Simulation summary

Within RPBE//rev-vdW-DF2, N2H4 on the (110) surface of molybdenum (remark: the same calculation in rev-vdW-DF2 missed its lab check on binding energies) is found to have a harmonic Gibbs free energy of adsorption at 10 Pa and 200 °C of 0.38 eV, a harmonic Gibbs free energy of adsorption at 10 Pa and 300 °C of 0.63 eV and a harmonic Gibbs free energy of adsorption at 10 Pa and 400 °C of 0.89 eV.
Within ωB97M-V//ωB97X-D3(BJ), the gas-phase dissociative ionization e⁻ + Mo(dmae)2 → Mo(dmae)⁺ + dmae + 2 e⁻ (dmae: 2-dimethylaminoethoxo) (remark: not checked against measurements; a ground state's spin is unsure) is found to have a thermochemical reaction threshold ΔE(0 K) of 10.44 eV.
SiCl4 adsorbed on AlN(10-10), with one NH2 on each top Al and one H on each top N (coverage 1.08 per nm², intact) was studied in r²SCAN+rVV10, where its net Bader charge of the adsorbate equals -0.07 e and its E_vac(after adsorption) − E_vac(before adsorption) equals 2.50 eV.
Within detailed balance with unit sticking on rev-vdW-DF2, the CH3Br adsorbate on (021)-oriented C49 TiSi2 terminated by its Si plane (lattice constants a < c < b) (remark: this method missed its lab check on binding energies) is found to have a desorption rate constant at 200 °C, log10(k/s⁻¹) of 11.6, a desorption rate constant at 300 °C, log10(k/s⁻¹) of 12.1 and a desorption rate constant at 400 °C, log10(k/s⁻¹) of 12.5.
Within ωB97M-V/SMD//B3LYP-D4, the aqueous oxidation of the Si-Ge bond of Si(OSiH3)(GeH3)2-GeH3 (a cluster model of SiGe under its native oxide) by H2O2 (3 further explicit waters, etchant at 1 mol/L, multistep oxidation) (remark: this method missed its lab check) is found to have a relative electronic energy of the pre-reactive complex (separated reactants set to zero) of -30.4 kJ/mol, an electronic energy of the first transition structure (Si–O formation accompanied by 2 H transfers) measured from the reactants at infinite separation of 24.9 kJ/mol, an Eel(adduct intermediate) − Eel(separated reactants) of 23.3 kJ/mol, an electronic energy of the second transition state relative to the separated reactants (Ge-O forms, Si-Ge breaks, O-O breaks and 2 H transfers) of 45.9 kJ/mol and an electronic energy of the post-reactive complex measured from the reactants at infinite separation of -488.3 kJ/mol.
Within PBE0-D3(BJ)/SMD//B3LYP-D4, neutral aqueous hydrolysis of In(OH)2(H2O)–PH2 (a cluster mimicking InP) at the In–P bond (3 further explicit waters, in pure water, hydrolysis) (remark: this method missed its lab check; rough, as its top isn't a saddle; the metal has fewer neighbors than in many solids, so may react far more easily than its film; the metal may hold too few waters; ωB97M-V's barriers on metals are below measured ones) is found to have a ΔG‡(25 °C, largest rise from reactants or any earlier minimum) of 107.4 kJ/mol and a log10 of the pseudo-first-order Eyring rate constant per bond in s⁻¹ at 25 °C in pure water of -6.0.
Within r²SCAN + transition-state theory with a kT/h prefactor, near-interfacial V_O in an amorphous HfO2/InGa3Zn2O8 bilayer, both layers amorphous (6.3 Å into the amorphous InGa3Zn2O8 from interface 1, total charge +1, reaction: H in the O vacancy → the vacancy + H on a nearby anion) (remark: one path at one site in one model; not checked against measurements) is found to have a log₁₀ of the forward reaction rate (s⁻¹) including zero-point energy at 125 °C of 0.2 and a log₁₀ of the forward reaction rate (s⁻¹) including zero-point energy at 400 °C of 5.6.
Within PBE0-D3(BJ)//ωB97X-D3(BJ), the gas-phase dissociative electron attachment e⁻ + AlPhCl2 → AlPhCl + Cl⁻ (remark: not checked against measurements) is found to have a thermochemical reaction threshold ΔE(0 K) of 1.48 eV.
a vacuum-separated ZrO2 (101) slab containing 8 cation planes and constructed from the tetragonal structure (space group P42/nmc) (indexed on a 3.6 × 3.6 × 5.2 Å cell, with 4 × (O replaced by 2 F) on each face per 45 Å² cell) was studied in r²SCAN+rVV10 (remark: not checked against measurements; it may have no barrier to the lower form; only metastable), where its layer-averaged cation Bader charge (cation layer 1, numbered from the side with the higher vacuum level) equals 2.75 e, its layer-averaged cation Bader charge (cation layer 2, numbered from the side with the higher vacuum level) equals 2.69 e, its layer-averaged cation Bader charge (cation layer 3, numbered from the side with the higher vacuum level) equals 2.69 e, its layer-averaged cation Bader charge (cation layer 4, numbered from the side with the higher vacuum level) equals 2.69 e, its layer-averaged cation Bader charge (cation layer 5, numbered from the side with the higher vacuum level) equals 2.69 e and its layer-averaged cation Bader charge (cation layer 6, numbered from the side with the higher vacuum level) equals 2.69 e.
the gas-phase reaction InH2(OiPr) → InH + iPrOH was studied in PBE0-D3(BJ) (remark: not checked against measurements), where its enthalpy of reaction at 298 K equals 38.7 kJ/mol and its ΔrS(298 K, 1 bar) equals 138 J/(mol K).
Within r²SCAN+rVV10, the reaction HF(g) → HF(surface, split or whole) on fluorinated w-ZnO(0001) slab (bridging F: 5.6 nm⁻²) with 5.5 HF nm⁻² adsorbed (1.08 nm² cell) (remark: not checked against measurements; a rebuilt layer, which a real surface needn't reach; the polar slab has an unscreened field) is found to have a coverage-averaged reaction energy, 0 → this coverage of -1.63 eV and a mean reaction energy between 3.7 nm⁻² and this coverage of -1.74 eV.
atomic Cl on the Al-terminated Al3Ta(110) surface (1.4 Cl atoms/nm², most stable site) was studied in BEEF-vdW on rescaled rev-vdW-DF2 geometries (remark: the same calculation in rev-vdW-DF2 missed its lab check on pure metals), where its adsorption energy (Cl taken from gaseous HCl minus ½ H2, negative if exothermic) equals -1.53 eV.
Within ωB97X-D3(BJ), gaseous VO(C2H5)Cl2 is found to have a μ of 2.64 D.
MoAl3 (space group C2/m) was studied in r²SCAN+rVV10//rev-vdW-DF2, where its E_f equals -0.35 eV atom⁻¹.
the decomposition of chemisorbed or physisorbed SiF3CH3 to surface-bound SiF2CH3 and F on Ni/Si-terminated NiSi(111) was studied in r²SCAN+rVV10//rev-vdW-DF2 (remark: not checked against measurements), where its ΔEr (each adsorbed species calculated separately) equals -1.00 eV.
S on Rh's site at the coherent twin boundary on (111) in Rh (space group Fm-3m, no. 225) was studied in DFT (r2SCAN) (remark: this method missed its lab check; a lower structure may be missing), where its change in fault energy per 1% of sites, estimated for a dilute random solid solution equals -5.2 mJ/m².